DFT results

gaseous InMe(SiMe3)⁺, singlet, cation of: methyl(trimethylsilyl)indium
functional: ωB97X-D3(BJ)
distance from central In to ligand C: 2.101 angstrom
r(In-Si): 2.568 angstrom
C–In–Si valence angle: 180 degrees

unsupported 8-cation-layer (011) slab cleaved from ferroelectric o-Hf0.5Zr0.5O2 (Pca21), polarized along c, alternating planes of hafnium and zirconium, 3 oxygen per 37 Å² of each face exchanged for 2 fluorine apiece
functional: r2SCAN+rVV10
remark: not checked against measurements
cation sublattice layer spacing L1–L2 (L1 at the positive face of the polarization P): 1.574 angstrom
cation sublattice layer spacing L2–L3 (L1 at the positive face of the polarization P): 1.928 angstrom
cation sublattice layer spacing L3–L4 (L1 at the positive face of the polarization P): 1.820 angstrom
cation sublattice layer spacing L4–L5 (L1 at the positive face of the polarization P): 1.803 angstrom
cation sublattice layer spacing L5–L6 (L1 at the positive face of the polarization P): 1.773 angstrom
cation sublattice layer spacing L6–L7 (L1 at the positive face of the polarization P): 1.832 angstrom

Mo substituting for Ti in amorphous TiB2, averaged over sites
functional: RPBE on r2SCAN geometries
remark: not checked against measurements; a learned potential made the glass; sites were chosen for an easy hop of the host's atom
migration barrier into a neighboring Ti vacancy: 2.36 eV

gaseous InMeBr2, name: dibromo(methyl)indium
functional: PBE0-D3(BJ)//ωB97X-D3(BJ)
remark: not checked against measurements
vertical IE: 9.82 eV
AIE: 9.37 eV
vertical electron affinity EA_v: 0.41 eV
AEA: 1.67 eV
VDE of the anion: 2.59 eV

layer of adsorbed CH3O on the Al-terminated γ-TiAl(110) slab, slab area 1.37 × 10⁻¹⁴ cm² per cell
functional: rev-vdW-DF2
eΦ at an adsorbate coverage of 0.7 per nm²: 3.94 eV
average Bader charge per adsorbate at a coverage of 0.7 nm⁻²: -0.97 e
eΦ at an adsorbate coverage of 2.9 per nm²: 3.23 eV
average Bader charge per adsorbate at a coverage of 2.9 nm⁻²: -0.92 e
eΦ at an adsorbate coverage of 4.4 per nm²: 2.88 eV
average Bader charge per adsorbate at a coverage of 4.4 nm⁻²: -0.93 e

cleavage of the Si–O bond in SiH3-OH by aqueous H3PO4, explicit solvation by 3 further H2O, 1 mol dm⁻³ etchant, by an associative mechanism
functional: PBE0-D3(BJ)/SMD//B3LYP-D4
remark: this method missed its lab check
ΔG(separated reactants → reactant complex) at 25 °C: 8.3 kJ mol⁻¹
relative Gibbs free energy of TS1 (Si-O bond forming and 2 H transfers, 25 °C, separated reactants set to zero): 54.8 kJ mol⁻¹
ΔG of the adduct intermediate with respect to the separate reactants at 25 °C: 27.4 kJ mol⁻¹
Gibbs free energy change from the separated reactants to the product complex at 25 °C: 1.5 kJ mol⁻¹

Pt5Ga3 in Cmmm, r2SCAN structure, axes c < a < b
functional: LAK
remark: the lattice has imaginary phonons at 295 K in one or more functionals
ballistic-limit conductance per cross-sectional area, current crossing the (001) plane: 0.550 ×10¹⁵ S/m²
ballistic-limit conductance per cross-sectional area, current crossing the (100) plane: 0.649 ×10¹⁵ S/m²
ballistic-limit conductance per cross-sectional area, current crossing the (010) plane: 0.312 ×10¹⁵ S/m²
ballistic-limit conductance per cross-sectional area, current crossing the (110) plane: 0.522 ×10¹⁵ S/m²
ballistic-limit conductance per cross-sectional area, current crossing the (101) plane: 0.557 ×10¹⁵ S/m²
ballistic-limit conductance per cross-sectional area, current crossing the (011) plane: 0.517 ×10¹⁵ S/m²

β-Si3N4(0001) with 6.0 OH and 6.0 NH per nm², reaction BuSH → SBu* + H* (by S-H scission, opening one of the surface's Si-N bonds; BuSH = butanethiol), 1.50 nm² cell
functional: HSE06-D3(BJ)//r2SCAN+rVV10
remark: not checked against measurements; the slab has a lower form
E(adsorbed products) − E(separated reactants): 0.96 eV